{"formula": "α-cristobalite SiO2(101) slab with single (Q3) silanols at a coverage of 4.9 nm⁻²", "case": "O atom (in C12H29HfO4; bonded to C and Hf; one of 3 alike) of reacted Hf(OiPr)4 (turned into C12H29HfO4 (with H from the slab, on O)), adsorbate coverage of 0.61 per nm²", "xc": "r2SCAN ΔSCF on r2SCAN+rVV10 geometries", "remark": "its lab check passed, but had no case like this; other products may be lower", "binding energy E_b of the oxygen 1s level with respect to the vacuum level of the surface without adsorbates (calibrated to one measured line) [eV]": 536.03, "O 1s core-level shift with respect to the substrate line [eV]": -1.94, "O 1s core-level shift excluding final-state screening, relative to the same line of the substrate [eV]": -1.25, "O 1s final-state shift vs. the substrate line [eV]": -0.69}